Computed values

compound  symmetry  case  theory  remark  result
Ti3Se  Cmcm  -  r2SCAN+D3(BJ)-ATM  -  volume 16.1 Å³/atom
(100)-oriented tetragonal CsGdTe$_{4}$ surface  P4/nbm  6.8 Å film  GGA-PBEsol  -  surface energy 0.40 J/m2
triclinic InNH$_{5}$OF$_{4}$  P-1  neutral vacancy on the F sublattice (site 4 of 4), 24-atom cell  HSE06  -  largest shift of a host atom 0.800 Å
Ni$_{5}$SiSe$_{2}$  -  neutral Ni on the Se site in a sheet, 32-atom cell  LDA  doubtful  work function 4.43 eV